Calculated properties

Calculations on V2CuS4 [F-43m] with r²SCAN yield a number of 3d electrons per copper atom in filled states of 9.6, a mean energy of the filled copper 3d states measured from the valence band edge of -2.52 eV, a number of 3d electrons per vanadium atom in filled states of 3.7, a mean energy of the filled vanadium 3d states measured from the valence band edge of -2.52 eV, a number of 3p electrons per sulfur atom in filled states of 4.7 and a mean energy of the filled sulfur 3p states measured from the valence band edge of -3.84 eV.
With r2SCAN+rVV10, we obtain for BiLa4Sb2Te [P2/m] a number of 5d electrons per lanthanum atom in filled states of 2.0, a number of 4f electrons per lanthanum atom in filled states of 0.2, an occupied La 4f band centre relative to EF of -1.90 eV, a number of 6s electrons per bismuth atom in filled states of 1.6, an occupied Bi 6s band centre relative to EF of -10.72 eV and a number of 6p electrons per bismuth atom in filled states of 3.7.
Calculations on CsTl2BrF2 [P21/m] with r2SCAN+rVV10 yield a number of 4p electrons per bromine atom in filled states of 5.5, a mean energy of the filled bromine 4p states measured from the valence band edge of -1.05 eV, a number of 2p electrons per fluorine atom in filled states of 5.7 and a mean energy of the filled fluorine 2p states measured from the valence band edge of -2.66 eV.
With r²SCAN, we obtain for GaRu3Sc2 [R-3m] a number of 3d electrons per scandium atom in filled states of 1.7, an occupied Sc 3d band centre relative to EF of -2.03 eV, a number of 4d electrons per ruthenium atom in filled states of 7.3, an occupied Ru 4d band centre relative to EF of -2.61 eV, a number of 4s electrons per gallium atom in filled states of 1.1 and an occupied Ga 4s band centre relative to EF of -7.51 eV.
With r2SCAN+U, we obtain for Cr3Fe2O12 [Pbcn] a number of 3d electrons per iron atom in filled states of 5.5, a mean energy of the filled iron 3d states measured from the valence band edge of -5.61 eV, a number of 3d electrons per chromium atom in filled states of 3.9, a mean energy of the filled chromium 3d states measured from the valence band edge of -3.73 eV, a number of 2p electrons per oxygen atom in filled states of 4.7 and a mean energy of the filled oxygen 2p states measured from the valence band edge of -2.30 eV.
Calculations on CuCeRb2Cl8 [P-1] with r2SCAN+U+rVV10 yield a number of 4p electrons per rubidium atom in filled states of 6.0, a mean energy of the filled rubidium 4p states measured from the valence band edge of -8.50 eV, a number of 5d electrons per cerium atom in filled states of 2.0, a number of 4f electrons per cerium atom in filled states of 1.0, a mean energy of the filled cerium 4f states measured from the valence band edge of -1.16 eV and a number of 3d electrons per copper atom in filled states of 9.3.
With r²SCAN, we obtain for Ti3Sm2BaO10 [Cmcm] a number of 2p electrons per oxygen atom in filled states of 4.9 and a mean energy of the filled oxygen 2p states measured from the valence band edge of -2.19 eV.
Calculations on D03 Mg3Tb with r²SCAN yield a number of 5d electrons per terbium atom in filled states of 3.2 and an occupied Tb 5d band centre relative to EF of -1.43 eV.
Calculations on RuAgF7 [P2_1/c] with r²SCAN yield a number of 4d electrons per silver atom in filled states of 9.3, a mean energy of the filled silver 4d states measured from the valence band edge of -2.17 eV, a number of 4d electrons per ruthenium atom in filled states of 5.2, a mean energy of the filled ruthenium 4d states measured from the valence band edge of -4.51 eV, a number of 2p electrons per fluorine atom in filled states of 5.5 and a mean energy of the filled fluorine 2p states measured from the valence band edge of -3.36 eV.
With r2SCAN+rVV10, we obtain for SnPbK2Sb2 [P3m1] a number of 5p electrons per antimony atom in filled states of 3.7 and a mean energy of the filled antimony 5p states measured from the valence band edge of -2.44 eV.
With r²SCAN, we obtain for Ga2RhCoLa [P2_1/m] a number of 4d electrons per rhodium atom in filled states of 8.4, an occupied Rh 4d band centre relative to EF of -2.53 eV, a number of 4s electrons per gallium atom in filled states of 1.2, an occupied Ga 4s band centre relative to EF of -6.70 eV, a number of 4p electrons per gallium atom in filled states of 2.2 and an occupied Ga 4p band centre relative to EF of -2.84 eV.
With r2SCAN+U, we obtain for TaCrAlO6 [P4_2nm] a number of 2p electrons per oxygen atom in filled states of 5.0 and a mean energy of the filled oxygen 2p states measured from the valence band edge of -3.23 eV.